Simulation summary

Calculations on Sr3Al2Sn2 (Immm, #71) with r2SCAN meta-GGA yield a work of adhesion to MgO(001) (r2SCAN) of 0.22 J/m2, an interface energy with MgO(001) (r2SCAN) of 1.27 J/m2 and a r2SCAN ratio of work of adhesion on MgO(001) to work of cohesion of 0.28.

Calculations on bilayer IrBr3 with r2SCAN+rVV10 (remark: this method failed a lab check: normal stiffness) yield a normal stiffness K_n of 48.0 GPa/nm.